First-principles data

antimony tetroxide (space group I41/amd) / SevenNet-l3i5 (machine-learned potential) / formation energy: -1.19 eV per atom [measured: Sb2O4 (phase not stated): formation enthalpy -908.12 kJ/mol (298 K)]